r²SCAN+rVV10 run on 2H-tungsten(IV) sulfide (space group P63/mmc, no. 194), tungsten-site niobium (NbW) finished: net atomic charge of Nb from Bader analysis, defect charge state -1 = 1.65 e
PBEsol on r²SCAN+rVV10 geometries run on anatase TiO2 with 5 Ti replaced by Hf in a supercell of 8 formula units, single SQS, zero stress, space group P2, ideal anatase axes with a ≤ b (remark: this method missed its lab check) finished: a-axis high-frequency permittivity ε∞ = 5.07, ε∞ along b = 5.07, high-frequency relative permittivity parallel to the c axis = 4.75
rev-vdW-DF2 on r²SCAN+rVV10 geometries run on amorphous SiOC (9 at.% C, no H, modeled as Si42C10O64), one NH3 molecule, at the minimum-energy site of one simulation cell, centre 2.19 Å from the closest atom of the guest-free glass, closest contact N···Si = 1.98 Å (remark: not checked against measurements; the glass is a bond-switching model; for the intact gas, which may also react with the glass) finished: gas insertion energy E_ins (w.r.t. the free gas, negative for binding) = -0.81 eV
RPA@PBEsol//r²SCAN+rVV10 run on HF adsorbed on bare diamond(100), with symmetric dimers (2×1), coverage 0.99 per nm², intact (remark: not checked against measurements) finished: binding energy to the surface (negative if bound) = -0.06 eV
LDA run on (Zn, Si) co-doped layered hexagonal AlN with 12.5% Zn and 12.5% Si on the cation sites, layers held flat, relaxed lattice parameters and positions (zero stress), one Al36Zn6Si6N48 SQS, no configurational averaging (remark: the same calculation in HSE06 missed its lab check) finished: theoretical bandgap energy (counting any defect levels) = 2.07 eV
RPBE//r²SCAN+rVV10 run on GaN(0001) surface precovered with 3/4 ML OH and 1/4 ML H2O atop Ga, with 5.7 HF per nm² then adsorbed, lateral cell area of 1.05 nm² (remark: a rebuilt layer, which a real surface needn't reach; the polar slab has an unscreened field; the starting surface has a lower form) finished: surface-modification-induced change in vacuum level relative to the electrostatic potential at the slab center = 0.49 eV
rev-vdW-DF2 run on (101)-oriented alpha-cristobalite SiO2 with 4.9 Q3 Si-OH surface sites per nm², band of the O-H stretch of hydrogen-bonded OH bonded to Si (the lower in wavenumber of 2 such; one mode per cell) at the reacting site after the step O-SiH2I* + H2O → O-SiH2(OH)* + HI (earlier: SiH2I2 binds at O-H and loses I as HI), lateral cell size 1.6 nm² (remark: the product may have lower forms) finished: mean bond distance of the stretching bonds = 0.993 Å
RPBE//rev-vdW-DF2 run on Langmuir–Hinshelwood step ZnBr(a) + H(a) → Zn(a) + HBr(a) on the (110) face of W (remark: a lower path, on which other bonds change too, may exist; no saddle, and the path may rise further; the top lies below the separated reactants or products) finished: peak energy of the proposed reaction pathway with respect to the separately adsorbed reactants = 1.89 eV
rev-vdW-DF2 run on free-standing monolayer WSSe (Janus 2H) (remark: such values missed their lab check) finished: valence band edge position relative to vacuum = -5.64 eV
HSE06-D3(BJ)//r²SCAN+rVV10 run on hydrogen-passivated (2×1) reconstruction of the germanium (001) surface, outside the reaction site, reaction GeH3* → GeH* + H2(g) (elimination from an adsorbed fragment; the group's H leaves with one of its own H atoms) at the two atoms of one dimer (Ge-GeH3 and Ge-H), 2.56 nm² slab cell (remark: not checked against measurements; a higher saddle may lie on the way; the surface rearranged as it relaxed) finished: forward activation energy = 1.78 eV, reverse barrier height with respect to the products in their adsorbed state = 0.49 eV
optB88-vdW//rev-vdW-DF2 run on CH2CO/Ir(211) (remark: the same calculation in rev-vdW-DF2 missed its lab check) finished: ΔE_ads (negative for stable adsorption) = -2.17 eV, formation energy w.r.t. CH4(g) + H2O(g) + H2(g) = 1.61 eV
HSE06 (partly with r²SCAN force constants) + T-matrix and Boltzmann transport run on β-trisilicon tetranitride, silicon-site scandium (ScSi), q = -1, defect density 1×10²⁰ cm⁻³, without phonon-carrier scattering, orientational average (remark: the same calculation in r2SCAN missed its lab check on dopants that give free carriers; this method makes the pure crystal's conductivity far too high) finished: phonon thermal conductivity at 300 K with the defect's mass mismatch but unchanged force constants = 176 W/mK
rev-vdW-DF2//r²SCAN+rVV10 run on Al2O3(0001) (α phase, bare surface), reaction AlCl3* + CO(g) → AlCl3(CO)* at a top Al atom (originally bonded to 3 O), lateral cell area of 1.37 nm² (remark: not checked against measurements; a state may be metastable) finished: reaction energy of ligand uptake = 2.00 eV
optB88-vdW//rev-vdW-DF2 run on reaction TaI5* + AlH3* → AlH3I* + TaI4* on the Al-terminated Al3Ta(110) surface (remark: this method puts whole depositions too far uphill) finished: ΔEr (each adsorbed species calculated separately) = -1.17 eV
optB88-vdW//rev-vdW-DF2 run on the reaction Ru(PhEt)(chd)* → Ru(chd)* + PhEt* on Ru(0001) precovered with 5.0 O per nm², 1.59 nm² cell, PhEt: ethylbenzene, chd: 1,3-cyclohexadiene (remark: the same calculation in rev-vdW-DF2 missed its lab check on clean surfaces' barriers; DFT didn't follow the whole path; the saddle is mainly another motion than the bond's breaking) finished: activation energy (Ea) relative to the adsorbed reactant state = 1.07 eV
HSE06+rVV10 on r²SCAN+rVV10 geometries run on one yttrium atom on an unsupported, defect-free monolayer of InSe (remark: not checked against measurements; a lower state that displaces an atom of the sheet isn't counted) finished: barrier to cross the sheet from its most stable binding site = 1.86 eV
r²SCAN + Boltzmann transport with a constant mean free path run on Ta2V3Si (space group P63/mmc, no. 194), DFT-r2SCAN optimised crystal structure (remark: this method missed its lab check) finished: normal Hall coefficient at 295 K (low field along a, negative for n-type conduction) = 3.30 ×10⁻¹⁰ m³/C, ordinary weak-field Hall coefficient at 295 K with the field along the c axis (negative for electron-like carriers) = -3.23 ×10⁻¹⁰ m³/C, low-field ordinary Hall constant at 295 K, averaged over field directions (positive if hole-like) = 1.13 ×10⁻¹⁰ m³/C
r²SCAN+rVV10 run on bare silicon (001) surface with a 2×1 reconstruction, band of the Si-Si stretch of SiH2 bonded to two Si (mixed with the motion of the slab's own bonds; Si-Si stretch of SiH2 bonded to Si; one mode per cell) at the reacting site after the step Si2H6(g) → Si2H5* + H* (at the two atoms of one dimer (bare Si and bare Si)), lateral cell size 2.4 nm² (remark: the product may have lower forms) finished: harmonic frequency = 460 cm-1
r²SCAN+rVV10//rev-vdW-DF2 run on AlF adsorbed on Al/Ir-terminated IrAl(110) (remark: the same calculation in rev-vdW-DF2 missed its lab check on binding energies) finished: harmonic-oscillator adsorption free energy at 10 Pa, 200 °C = -2.60 eV, harmonic-oscillator adsorption free energy at 10 Pa, 300 °C = -2.36 eV, harmonic-oscillator adsorption free energy at 10 Pa, 400 °C = -2.13 eV
r²SCAN-D4//PBE0-D3(BJ) run on gas-phase reaction [Al(SiH3)3]2 → 2 Al(SiH3)3 (remark: not checked against measurements) finished: reaction enthalpy for dissociation at 298 K = 132.4 kJ mol⁻¹
r²SCAN + T-matrix and Boltzmann transport run on 4H-carborundum (space group P63mc, no. 186), silicon-site cadmium (CdSi), 4H, hexagonal silicon site, -2 charge state, electron-phonon scattering neglected, isotropic average (remark: this method missed its lab check on dopants that give free carriers; the defect's scattering is probably a little low) finished: lattice thermal conductivity κL (300 K, 1e17 defects/cm³) = 423 W/mK, lattice thermal conductivity κL (300 K, 1e18 defects/cm³) = 391 W/mK, lattice thermal conductivity at 300 K for a defect concentration of 1 × 10¹⁹ cm⁻³ = 308 W/mK, κL at 300 K with 1 × 10²⁰ defects/cm³ = 162 W/mK
HISS run on one added water molecule (whole or as two hydroxyls) in amorphous Ga-Zn oxide (Ga:Zn = 1:5), at a site beside a void where it rests at charge 0 as two hydroxyls, with O bonded to Ga at 1.90 Å, Zn at 2.01 Å, Zn at 2.10 Å, and O bonded to Zn at 1.95 Å, Zn at 2.06 Å (remark: a learned potential made the glass; not checked against measurements, and a related check on crystals missed; one site in one model; includes a lasting rearrangement of the glass) finished: ΔE(molecule → 2 OH) = -0.56 eV
r²SCAN on r²SCAN+rVV10 geometries run on a-SiO2 with OH:Si = 1:6 (Si36O75H6 cell), one triplet O2 molecule, at the minimum-energy site of one simulation cell, centre 2.9 Å from the closest atom of the guest-free glass, closest contact O···H = 2.89 Å (remark: not checked against measurements; the glass is a bond-switching model; the search can miss sites where the gas takes an electron or reacts) finished: gas insertion energy E_ins (w.r.t. the free gas, negative for binding) = -0.09 eV
ωB97X-D3(BJ) run on saddle point for the gas-phase TaBr5 + SiH2Cl2 → TaBr4Cl + SiH2BrCl ligand-exchange reaction, on the singlet potential energy surface finished: distance between the Si and Br atoms of the bond being made = 2.54 Å, Mayer bond order between the bond-forming Si and Br atoms = 0.61